{"formula": "amorphous HfO2 on amorphous In3GaZn2O8", "case": "O atom (bonded to 1 In at 2.02 Å and 2 Hf at 2.11 to 2.12 Å; 2.4 Å from the defect's centre; 0.3 Å into the amorphous In3GaZn2O8 from the interface) at an O vacancy (charge 0; 0.7 Å into the amorphous In3GaZn2O8 from the interface) in a stack", "xc": "HSE06", "remark": "one small model of the interface", "q_IAO(O) in the ground state [e]": -0.82}